Be12Co (I4/mmm): calculated and measured properties

Lattice constant a
- lab: 7.237 Å (ThMn12 type)
- calculated, DFT-PBEsol: 7.128 Å
- calculated, DFT-PBE: 7.153 Å

Lattice constant c
- lab: 4.249 Å (ThMn12 type)
- calculated, DFT-PBE: 4.089 Å
- calculated, DFT-PBEsol: 4.069 Å

Density
- lab: 2.493 g/cm³ (X-ray density)
- calculated, DFT-r2SCAN: 2.67 g/cm³
- calculated, DFT-PBE: 2.65 g/cm³
- calculated, DFT-PBEsol: 2.683 g/cm³